Cd$_3$Sm$_4$ (No. 148) | r2SCAN | tensile strain at the peak stress: 12 % | ideal tensile strength along c: 3.69 GPa
rock salt NaBr (No. 225) | r2SCAN | tensile strain at the peak stress: 16 % | ideal tensile strength along a cube axis: 2.58 GPa